| Formula | Symmetry | Case | Functional | Remark | Result |
|---|---|---|---|---|---|
| initially bare Rh(100), after adsorbing 10.5 F per nm² | - | reaction HF(g) → F(surface) + 1/2 H2(g), 1.15 nm² cell | r2SCAN+rVV10 | this method missed its lab check; its electronic state is in doubt | mean energy change of the reaction on going from zero to this coverage -0.13 eV |
| reaction Ni(iPr-dad)2* → Ni(iPr-dad)* + iPr-dad* on Al-terminated Ni2Al3(10-11) | - | iPr-dad: 1,4-diisopropyl-1,4-diazabutadiene | r2SCAN+rVV10//rev-vdW-DF2 | the same calculation in rev-vdW-DF2 missed its lab check; may include the slab's own magnetism; the path may rise further; only an estimate, as no saddle converged | transition-state energy relative to the adsorbed reactant 0.95 eV; apparent activation barrier, referenced to the gas-phase reactant -1.73 eV |
| Sn-substituted Pca2₁ Hf₀.₅Zr₀.₅O₂, 6.25% of cation sites | - | lattice-matched to the polar phase's (001) plane under +2% biaxial strain, own minimum-energy orientation, cation disorder from a single Hf₁₅Zr₁₅Sn₂O₆₄ SQS | PBEsol | not checked against measurements | energy referenced to the polar Pca21 film -12.0 meV per formula unit |
| amorphous In-Ga oxide (In:Ga = 1:5) | - | O atom (neighbours Ga at 1.86 Å (which has 4 O), Ga at 1.88 Å (4 O), Ga at 1.96 Å (3 O); 2.9 Å from the defect) at an O vacancy (charge 0; the missing O was bonded to 3 Ga; nearest metals Ga at 1.4 Å, Ga at 1.5 Å, Ga at 2.3 Å, Ga at 2.7 Å and Ga at 3.4 Å) | r2SCAN with half a core hole | such values missed their lab check; a learned potential made the glass; includes a lasting rearrangement of the glass | chemical shift of the O K absorption edge onset vs. the same atom with the defect absent -0.36 eV; O K-edge XAS centroid shift vs. the same atom in the defect-free structure -0.24 eV |
| wurtzite GaN | P63mc | Al on Ga's site next to interstitial N, in its lowest form at each charge | r2SCAN | not checked against measurements | lowest of the three principal elastic dipole components, charge +1, Fermi level pinned to the VBM (positive = lattice dilation) 9.6 eV; second-largest principal value of the elastic dipole tensor Pij at q = +1 with the Fermi level at the valence band edge (positive sign for expansion) 11.7 eV; largest principal value of the elastic dipole tensor in charge state +1 with the Fermi level at the VBM (positive for lattice expansion) 19.5 eV |
| Si₀.₅Ge₀.₅(100) with coadsorbed OH (on every dimer Si) and H (on every dimer Ge) in an alternating-side pattern along the row | - | etch step (*Ge)2(*GeH)Si(OH) + HBr(g) → (*Ge)2SiBr(OH) + *GeH2 (HBr breaking the Si-Ge dimer bond), Si site, starting coordination 1 O (1.66 Å) + 3 Ge (2.39, 2.39, 2.46 Å), rupture of the 2.46 Å bond, lateral cell area 1.22 nm² | r2SCAN+rVV10 | one random arrangement of the alloy | Δμ⊥ per cell (outward positive, post-step minus pre-step surface, any gas product gone) -0.14 e Å |
| Mo | Im3̄m | random substitution of molybdenum by manganese, 12.0 per 100 host sites, ferromagnetic initial configuration | r2SCAN on PBEsol geometries | from only two cells; this functional tends to overestimate metals' moments | Fermi-level DOS per atom 0.60 states/(eV atom) |
| outward diffusion of H at the stepped Ru(10-15) surface | - | the most weakly bound atom of an adsorbed layer of 9.9 H atoms/nm² (10 per cell), with the others left on the surface, from its most stable site 2.15 to 4.3 Å deep to that up to 2.15 Å deep, no tunneling | RPBE + harmonic transition-state theory on rescaled rev-vdW-DF2 geometries and vibrations | not checked against measurements | decimal logarithm of the rate constant k in reciprocal seconds at 200 °C 5.2; decimal logarithm of the rate constant k in reciprocal seconds at 300 °C 6.5; decimal logarithm of the rate constant k in reciprocal seconds at 400 °C 7.5 |
| PtSSe/PtSe₂ heterobilayer (PtSSe on top, Se-Pt-S from the bottom) with the top layer slid 5/6 of the long cell diagonal from AbC CaB stacking | - | heterostructure strained to a common lattice, labels start at the bottom plane, capital letters mark anions, AbC AbC stacking sits at 1/3 | r2SCAN+rVV10 | not checked against measurements | stacking energy relative to AbC AbC 58.18 meV per unit cell; vertical separation between the closest atomic planes of neighboring layers 3.534 Å; electrostatic potential difference (vacuum above minus vacuum below) -715.7 mV |
| amorphous mixed oxide of indium, gallium and zinc in the atomic proportions 2:3:1 | - | O atom (bonded to 1 Ga and 2 Zn; 3.96 Å from the defect) at an O vacancy (charge +2; the missing O was bonded to 1 In and 2 Ga; nearest metals Ga at 2.0 Å, In at 2.0 Å, Ga at 3.0 Å, Ga at 3.1 Å and Ga at 3.5 Å) | HSE06 on r2SCAN geometries | such values missed their lab check; a learned potential made the glass | ¹⁷O quadrupolar coupling constant C_Q 4.75 MHz |
| otherwise adsorbate-free AlSb(110) surface | - | reaction CH3* + H* → CH4(g) (recombinative desorption) at two bonded surface atoms (Al-CH3 and Sb-H), 1.61 nm² surface cell | HSE06-D3(BJ)//r2SCAN+rVV10 | r2SCAN+rVV10 missed its lab check on barriers | activation energy 1.31 eV; activation energy of the reverse reaction starting from the adsorbed products 1.57 eV |
| IrSi | Pnma | Na diffusion via vacancies, Si-substitutional, in a pair with V_Si, axes chosen so that c > a > b | optB86b-vdW on r2SCAN geometries | the same calculation in r2SCAN missed its lab check; may not be converged with the cell's size; an upper bound | Q at fixed vacancy concentration 0.82 eV |
| gaseous MnCp(CO)2(NH3) | - | name: amminedicarbonyl(cyclopentadienyl)manganese | ωB97X-D3(BJ) | - | Cg–Mn–N angle (Cg = Cp ring centroid) 121 degrees |
| F⁻-mediated splitting of Si(OSiH₃)F₂-OSiH₃ (SiO₂ model cluster) at its Si–O bond under aqueous conditions | - | 2 extra explicit H2O, [etchant] = 1 M, associative pathway | LC-ωPBE-D3(BJ)/SMD//B3LYP-D4 | this method missed its lab check | Gibbs free energy of the reactant complex relative to the separated reactants at 25 °C 39.4 kJ mol⁻¹; free-energy difference at 25 °C (first intermediate, an adduct, minus separated reactants) -16.9 kJ mol⁻¹; free energy of the second transition state (formation of the Si–O bond) relative to the isolated reactants at 25 °C 13.2 kJ mol⁻¹; ΔG(IM2) relative to isolated reactants (adduct, T = 25 °C) 9.7 kJ mol⁻¹; Gibbs free energy change at 25 °C from the separated reactants to the third transition state (2 H transfers) 42.8 kJ mol⁻¹; Gibbs free energy of the third intermediate (adduct) relative to the separated reactants at 25 °C 31.4 kJ mol⁻¹ |
| baddeleyite-type HfO₂ | - | La_Hf–W_Hf, charge 0, spin 1/2, about C1 symmetry, nucleus: O with 1 W at 2.08 Å and 3 Hf at 2.18 to 2.29 Å, 2.08 Å from the atom with the most spin | r2SCAN on HSE06 geometries | in a test radical the isotropic part was over 25% off the all-electron value | ¹⁷O Fermi contact term -3.39 MHz; axial component of the ¹⁷O hyperfine tensor, (A∥ − A_iso)/2 -4.22 MHz |
| non-crystalline In-Ga oxide of metal composition In:Ga = 2:1 | - | In atom (bonded to 7 O at 2.12 to 2.52 Å), defect-free, melt-quenched sample 4 | r2SCAN | such values missed their lab check, which had only other elements; a learned potential made the glass | C_Q(¹¹⁵In) 284 MHz; ηQ 0.43 |